- Cs2SnPbSb2 (space group Pm, no. 6): r2SCAN+rVV10 enthalpy of mixing ΔH_mix from the P3m1 end members CsSnSb and CsPbSb 0.950 meV per atom